First-principles data

At the DFT (r2SCAN) level, Ba₄PuNb₃O₁₂ in Im3̄m, #229 shows an electronic density of states N(EF) with SO coupling of 0.29 per eV per atom.